First-principles data

Formula; Symmetry; Case; Theory; Remark; γ_surf [J/m²]
(001)-oriented Hf₂Zr₂C₃ surface; P-1, no. 2; d_slab = 5.6 Å; MS-B86bl; doubtful: it includes the strain energy of another functional's geometry; 2.04
(110)-oriented SrLaCoH₆ surface; F-43m, no. 216; d_slab = 5.1 Å; HISS; doubtful: it includes the strain energy of another functional's geometry; 0.89